With HSE06+D3(BJ), we obtain for Hf3SSeTe4 (P3m1) ((0001)-plane biaxial strain: +1.6%) a calculated band gap of 0.00 eV.

Calculations on IrNiCoCu (P3m1) with SevenNet-l3i5 (machine-learned potential) yield an elastic constant C44 of 43.89 GPa, a Poisson's ratio (Hill average) of 0.365, a longitudinal speed of sound in a polycrystal of 4.698 km/s, a transverse speed of sound in a polycrystal of 2.163 km/s and an elastic Debye temperature of 314.6 K.

With DFT (LDA), we obtain for MnWC2 (P63/mmc) a density of states within about 0.2 eV of the Fermi level of 0.482 states/eV per atom, a shear modulus (Hill average) of 289.3 GPa, a Young's modulus (Hill average) of 698.8 GPa, an elastic constant C11 of 715.3 GPa, an elastic constant C12 of 186.9 GPa and an elastic constant C13 of 226.4 GPa.

With DFT-PBEsol, we obtain for Ir8Ge (I4/mmm) ((110)-plane biaxial strain: +3%) a density of states within about 0.2 eV of the Fermi level of 1.128 states/eV per atom, an energy relative to the unstrained cell of 27.71 meV/atom and a mean in-plane stress, positive in tension of 10.08 GPa.

With TM, we obtain for Mn3Pt (Pm-3n) a magnetic moment of 1.78 μB per atom.

Calculations on Ni3Fe (I4/mmm) with DFT-r2SCAN yield a bulk modulus of 209 GPa.

Calculations on ScInAl2N4 (Cmmm) with mBJ yield a calculated band gap of 2.97 eV.

Calculations on ScSb3Se4TeS (Pm) with rev-vdW-DF2 (remark: doubtful: the gap is so narrow that the bands may be inverted) yield an electron effective mass of 0.34 electron masses.